Computed values

| crystal | symmetry | method | result |
|---|---|---|---|
| K2LiVO4 | C2/m | r2SCAN | abs(C_Q) for V 0.599 MHz; highest ν_NQR(V) 0.118 MHz |
| MoCu2KCl8 | P-1, triclinic | r2SCAN+U+rVV10 | abs(C_Q) for Cu 42.2 MHz; highest ν_NQR(Cu) 21.3 MHz; electric field gradient V_zz at Mo 9.51 ×10²¹ V/m²; η of the EFG at Mo 0.98; abs(C_Q) for Mo 5.06 MHz; highest ν_NQR(Mo) 1.34 MHz |
| SnMg2SrGe | I4mm, tetragonal | r2SCAN | abs(C_Q) for Mg 1.14 MHz; highest ν_NQR(Mg) 0.317 MHz; electric field gradient V_zz at Sn 17.2 ×10²¹ V/m²; η of the EFG at Sn 0.00; electric field gradient V_zz at Ge 10.3 ×10²¹ V/m²; η of the EFG at Ge 0.00 |
| Na2Cu(SO4)2·2H2O | P21/c, monoclinic | r2SCAN+U | abs(C_Q) for Cu 102 MHz; highest ν_NQR(Cu) 51.2 MHz; electric field gradient V_zz at S 1.90 ×10²¹ V/m²; η of the EFG at S 0.34; abs(C_Q) for S 3.19 MHz; highest ν_NQR(S) 1.63 MHz |
| K2Cs2B10O17 | C2/c, monoclinic | r2SCAN | abs(C_Q) for K 4.40 MHz; highest ν_NQR(K) 2.53 MHz |
| LiHgInF6 | P42nm | r2SCAN | abs(C_Q) for In 89.1 MHz; highest ν_NQR(In) 14.5 MHz |
| CuBaSe2 | P4/nmm, tetragonal | r2SCAN+rVV10 | abs(C_Q) for Cu 32.6 MHz; highest ν_NQR(Cu) 16.3 MHz |
| UNiCsSe3 | Cmcm, orthorhombic | r2SCAN+rVV10 | abs(C_Q) for Ni 23.7 MHz; highest ν_NQR(Ni) 12.8 MHz |
| Mg2ScCSb | P4/mmm, tetragonal | r2SCAN | abs(C_Q) for Sb 43.4 MHz; highest ν_NQR(Sb) 13.0 MHz |
| C28H38Cl2Cu2N2P2PtS2 | P-1, triclinic | r2SCAN+rVV10 | abs(C_Q) for S 38.5 MHz; highest ν_NQR(S) 21.1 MHz; electric field gradient V_zz at Cl -6.88 ×10²¹ V/m²; η of the EFG at Cl 0.15; abs(C_Q) for Cl 13.6 MHz; highest ν_NQR(Cl) 6.82 MHz |
| CaPdAs | P-6m2 | r2SCAN | abs(C_Q) for As 18.4 MHz; highest ν_NQR(As) 9.21 MHz |
| BaPt2Cu3 | P6/mmm | r2SCAN | abs(C_Q) for Cu 34.8 MHz; highest ν_NQR(Cu) 17.5 MHz |
| PuInK2Br6 | P21/c, monoclinic | r2SCAN+U | abs(C_Q) for In 26.2 MHz; highest ν_NQR(In) 4.31 MHz |
| Ga2HfSc | Amm2, orthorhombic | r2SCAN | abs(C_Q) for Hf 354 MHz; highest ν_NQR(Hf) 73.5 MHz |
| KNbO7Se2 | Cmc21, orthorhombic | r2SCAN+rVV10 | abs(C_Q) for Nb 56.3 MHz; highest ν_NQR(Nb) 9.37 MHz; electric field gradient V_zz at Se -40.0 ×10²¹ V/m²; η of the EFG at Se 0.37 |
| SrRb2Cl6 | C2/m, monoclinic | r2SCAN+rVV10 | abs(C_Q) for Sr 44.7 MHz; highest ν_NQR(Sr) 7.05 MHz |